First-principles data

r2SCAN+rVV10 run on α-cristobalite SiO2(101) with a single-silanol density of 4.9 nm⁻², band of the torsion of OH bonded to Si (the 3rd highest in wavenumber of 3 such; one mode per cell) at the reacting site after the step O-H* + SiMe2(NMe2)2 → O-SiMe(NMe2)2* + CH4, A_cell = 1.6 nm² (remark: not checked against measurements; the product may have lower forms; less sure, as it couples to atoms that were held) finished: infrared band strength per cell for out-of-plane polarisation = 4.8 km/mol
r2SCAN + T-matrix and Boltzmann transport run on alpha-alumina, Sb incorporated on the Al sublattice (Sb_{Al}), q = +2, w/o free-carrier scattering, directional avg. (remark: this method missed its lab check on dopants that give free carriers; the defect's scattering is probably a little low) finished: n_defect for a 10% reduction in κ_L at 300 K = 2.3e+19 per cm³, n_defect for a 50% reduction in κ_L at 300 K = 3.8e+20 per cm³
r2SCAN + transition-state theory with r2SCAN vibrations run on the Ta vacancy on Si/Ta-terminated C40 TaSi2(11-20), ideal cut, lowest-energy termination (remark: this method missed its lab check on pure metals' adatoms; a lower path may exist; a lower form of the defect may exist; may not be converged with the cell's size; this ideal face wouldn't be stable in equilibrium) finished: log₁₀(D_⊥ / cm² s⁻¹) of the defect at 300 °C, perpendicular to [001] = -21.9
transition-state theory with Eckart tunneling on ωB97M-V//ωB97X-D3(BJ) run on gas-phase silylation reaction SiCl(CH3)3 + SiH4 → CH3SiCl(CH3)SiH3 + CH4 (remark: not checked against measurements) finished: log10 of the high-pressure-limit rate constant (cm³ molecule⁻¹ s⁻¹) at 100 °C = -57.2, log10 of the high-pressure-limit rate constant (cm³ molecule⁻¹ s⁻¹) at 200 °C = -48.0, log10 of the high-pressure-limit rate constant (cm³ molecule⁻¹ s⁻¹) at 300 °C = -42.0, log10 of the high-pressure-limit rate constant (cm³ molecule⁻¹ s⁻¹) at 400 °C = -37.6
transition-state theory on HSE06-D3(BJ)//r2SCAN+rVV10 run on amorphous TiO2 film surface with an areal OH density of 4.1/nm², reaction O-H* + hexyne → O-(hexyne·H)* (hexyne = 3-hexyne), 1.46 nm² periodic slab, gas held at 10 Pa (remark: r2SCAN+rVV10 missed its lab check on sticking probabilities; one patch of a glass that a learned potential made; the product can fall back, so it assumes a further step that takes 1 s; the saddle may be that of another motion) finished: log10 of the net rate per site in s⁻¹ at 150 °C, ignoring competing reactions = -2.5, log10 of the net rate per site in s⁻¹ at 250 °C, ignoring competing reactions = -2.4, log10 of the net rate per site in s⁻¹ at 350 °C, ignoring competing reactions = -4.2, log10 of the net rate per site in s⁻¹ at 450 °C, ignoring competing reactions = -5.7
r2SCAN+rVV10//rev-vdW-DF2 run on cyclo-CH2CH2CH2CH2CH2CH_ads at the N/Ti-terminated TiN(100) surface (remark: the same calculation in rev-vdW-DF2 missed its lab check) finished: formation energy referenced to gas-phase CH4 and H2 = 4.51 eV
PBEsol + Landauer transport run on interstitial C at the Σ5 (310)[001] symmetric tilt grain boundary in fluorite CoSi2, GB solute coverage = 1.12 atoms nm⁻² (remark: the same calculation in r2SCAN missed its lab check on pure metals' clean boundaries; a lower structure may exist; may not be converged) finished: excess specific resistance relative to the clean boundary = 0.83 fΩ m², resistance–area product (RA) = 3.05 fΩ m², mean electron reflection probability = 71.2 %, Landauer conductance per unit cross-sectional area = 0.2331 ×10¹⁵ S/m²
r2SCAN+rVV10 run on Sr-doped tetragonal (P42/nmc) HfO2 with Sr on 3.12% of cation sites and compensating vacancies on 1.56% of O sites, zero pressure, one Hf31SrO63 SQS (remark: the tetragonal cell is distorted, and is tetragonal only on average; the atoms moved further after the cell was relaxed, which leaves some stress) finished: theoretical density = 10.300 g/cc, effective polar phonon frequency = 249 cm^-1